Calculated properties

Q: What does rigid-ion Morse (force field) give for ordered Ge0.5Si0.5O2 in P21/c, #14 ([001] axis strained by +1.5%, remaining dimensions unchanged)?
A: The strain-induced change in total energy is 2.829 meV/atom and the uniaxial tensile stress (negative in compression) is 6.735 GPa.

Task: estimate the r²SCAN result for potassium hexabromoselenate in Fm-3m, #225 (uniaxial strain ε = +0.5% along [110]).
Answer: strain-induced change in total energy 0.040 meV/atom and uniaxial tensile stress (negative in compression) 0.096 GPa

Q: What does optB88-vdW give for rutile tin dioxide ([001] axis strained by +1.6%, remaining dimensions unchanged)?
A: The strain-induced change in total energy is 3.231 meV/atom and the uniaxial tensile stress (negative in compression) is 5.013 GPa.

Q: What does CHGNet 0.3.0+D3(BJ) (machine-learned potential) give for arsenic selenide in C2/m, #12 (uniaxial strain ε = -2% along [001]) (remark: doubtful: it relaxed to a cell whose proportions differ from the given one's by over 8%)?
A: The strain-induced change in total energy is 0.332 meV/atom and the uniaxial tensile stress (negative in compression) is -0.195 GPa.

Q: What does EAM (force field) give for Fe2PtNi in Pmm2, #25 (ε_biax = -0.5% in the (010) plane)?
A: The strain-induced change in total energy is 0.561 meV/atom and the average of the two in-plane principal stresses (tension taken as positive) is -1.553 GPa.

Task: estimate the MACE-MPA-0 (machine-learned potential) result for MgAl2 in Fd-3m, #227 (ε_biax = +1.5% in the (001) plane).
Answer: strain-induced change in total energy 1.925 meV/atom and average of the two in-plane principal stresses (tension taken as positive) 1.080 GPa

Task: estimate the PET-OMat-S (machine-learned potential) result for γ-tungsten(VI) oxide (ε_biax = -2% in the (001) plane) (remark: doubtful).
Answer: strain-induced change in total energy 4.264 meV/atom and average of the two in-plane principal stresses (tension taken as positive) -2.481 GPa

Q: What does SevenNet-l3i5 (machine-learned potential) give for EuGaAl3 in I-4m2, #119 (ε_biax = +2% in the (001) plane)?
A: The strain-induced change in total energy is 3.496 meV/atom and the average of the two in-plane principal stresses (tension taken as positive) is 1.267 GPa.

Task: estimate the PET-OMAD-S (machine-learned potential) result for a two-dimensional (2D) nanosheet of WMoS2Te2 (under an in-plane biaxial strain of +3%).
Answer: strain-induced change in total energy 19.90 meV/atom and average in-plane stress (tensile positive) 3.194 N/m

Task: estimate the SevenNet-l3i5+D3(BJ) (machine-learned potential) result for ordered Sc0.75In0.25N in P21/m, #11 ([100] axis strained by +1.5%, remaining dimensions unchanged).
Answer: strain-induced change in total energy 2.777 meV/atom and uniaxial tensile stress (negative in compression) 5.021 GPa

Q: What does CHGNet 0.3.0 (machine-learned potential) give for zinc blende aluminum arsenide in F-43m, #216 (ε_biax = -0.8% in the (110) plane)?
A: The strain-induced change in total energy is 0.431 meV/atom and the average of the two in-plane principal stresses (tension taken as positive) is -0.502 GPa.

Task: estimate the revPBE result for ordered ZnSe0.5Te0.5 in P3m1, #156 (ε_biax = -0.75% in the (11-20) plane) (remark: doubtful: it includes the strain energy of another functional's geometry).
Answer: strain-induced change in total energy 3.074 meV/atom

Q: What does MACE-MPA-0 (machine-learned potential) give for InGaAlAs3 in P3m1, #156 (-4.5% equibiaxial strain in (0001), other strain components zero)?
A: The strain-induced change in total energy is 53.75 meV/atom and the average of the two in-plane principal stresses (tension taken as positive) is -8.297 GPa.

Q: What does SevenNet-0 (machine-learned potential) give for Co10Pd5Ni in Pm, #6 (uniaxial strain ε = +1% along [001])?
A: The strain-induced change in total energy is 0.749 meV/atom and the uniaxial tensile stress (negative in compression) is 1.916 GPa.

Q: What does PET-OMat-S (machine-learned potential) give for Si2GeO6 in C222, #21 (ε_biax = +0.8% in the (001) plane)?
A: The strain-induced change in total energy is 0.706 meV/atom and the average of the two in-plane principal stresses (tension taken as positive) is 0.956 GPa.

Task: estimate the PET-OMAD-S (machine-learned potential) result for trimolybdenum phosphide in I-42m, #121 (ε_biax = -0.5% in the (001) plane).
Answer: strain-induced change in total energy 0.865 meV/atom and average of the two in-plane principal stresses (tension taken as positive) -1.960 GPa

Q: What does PBEsol give for ordered Hf0.25Zr0.75Se2 in C2/m, #12 (uniaxial strain ε = +1.2% along [100])?
A: The strain-induced change in total energy is 0.626 meV/atom and the uniaxial tensile stress (negative in compression) is 0.720 GPa.

Task: estimate the MEAM (force field) result for rock salt niobium monocarbide in Fm-3m, #225 (+1.6% equibiaxial strain in (001), other strain components zero).
Answer: strain-induced change in total energy 14.03 meV/atom and average of the two in-plane principal stresses (tension taken as positive) 11.33 GPa

Q: What does PET-OMAD-S (machine-learned potential) give for HgGa2S4 in Ama2 (+2.4% biaxial strain in the (001) plane)?
A: The strain-induced change in total energy is 3.161 meV/atom and the average of the two in-plane principal stresses (tension taken as positive) is 0.952 GPa.

Q: What does PET-OMat-S+D3(BJ) (machine-learned potential) give for cubic indium arsenide in F-43m, #216 ([111] axis strained by +1.5%, remaining dimensions unchanged)?
A: The strain-induced change in total energy is 1.958 meV/atom and the uniaxial tensile stress (negative in compression) is 1.455 GPa.

Task: estimate the SevenNet-0 (machine-learned potential) result for NbTaMo2 in Fm-3m (-3% biaxial strain in the (001) plane, other dimensions held).
Answer: strain-induced change in total energy 50.15 meV/atom and average of the two in-plane principal stresses (tension taken as positive) -16.94 GPa

Q: What does PET-OMat-S (machine-learned potential) give for Ni3PSn2Cl in R3m (+2% uniaxial strain along [11-20], other dimensions held)?
A: The strain-induced change in total energy is 2.025 meV/atom and the uniaxial tensile stress (negative in compression) is 1.839 GPa.

Task: estimate the Stillinger-Weber (force field) result for ordered ZnS0.875Se0.125 in P3m1, #156 (uniaxial strain ε = +2% along [0001]).
Answer: strain-induced change in total energy 1.804 meV/atom and uniaxial tensile stress (negative in compression) 1.414 GPa

Q: What does PET-OMat-S+D3(BJ) (machine-learned potential) give for ordered Mg0.5Zn0.5O in P3m1, #156 (ε_biax = +1.6% in the (0001) plane)?
A: The strain-induced change in total energy is 3.271 meV/atom and the average of the two in-plane principal stresses (tension taken as positive) is 2.668 GPa.

Q: What does MACE-MPA-0 (machine-learned potential) give for PtCu4 in Immm, #71 (+2.4% equibiaxial strain in (001), other strain components zero)?
A: The strain-induced change in total energy is 14.32 meV/atom and the average of the two in-plane principal stresses (tension taken as positive) is 6.969 GPa.

Q: What does SevenNet-0 (machine-learned potential) give for Ba2TiRuO6 in Pmm2, #25 (+2.25% shear, axes [010] and [100])?
A: The strain-induced change in total energy is 1.761 meV/atom and the shearing stress is 1.895 GPa.

Q: What does GFN1-xTB (tight binding) give for willemite-II Si3N4 in I-43d (+1.5% uniaxial strain along [111], other dimensions held)?
A: The strain-induced change in total energy is 2.804 meV/atom and the uniaxial tensile stress (negative in compression) is 5.678 GPa.

Task: estimate the PET-OMat-S (machine-learned potential) result for Mg14CuCoO16 in P4/mmm (-3% biaxial strain in the (001) plane).
Answer: strain-induced change in total energy 16.32 meV/atom and average of the two in-plane principal stresses (tension taken as positive) -9.575 GPa

Task: estimate the PBEsol result for NaYbS2 in R-3m, #166 (uniaxial strain ε = +1% along [0001]) (remark: 4f levels left out).
Answer: strain-induced change in total energy 0.356 meV/atom and uniaxial tensile stress (negative in compression) 0.657 GPa

Task: estimate the SevenNet-0 (machine-learned potential) result for aluminum antimonide in Pmmn, #59 (ε_biax = +1.6% in the (100) plane) (remark: doubtful).
Answer: strain-induced change in total energy 2.427 meV/atom and average of the two in-plane principal stresses (tension taken as positive) 1.131 GPa

Task: estimate the GFN1-xTB (tight binding) result for In2GaAl2P5 in R3m, #160 ([1-100] axis strained by +3.6%, remaining dimensions unchanged).
Answer: strain-induced change in total energy 10.39 meV/atom and uniaxial tensile stress (negative in compression) 3.862 GPa

Q: What does PET-MAD-S 1.6 (machine-learned potential) give for beta-silicon carbide (uniaxial strain ε = +3% along [110])?
A: The strain-induced change in total energy is 11.89 meV/atom and the uniaxial tensile stress (negative in compression) is 12.03 GPa.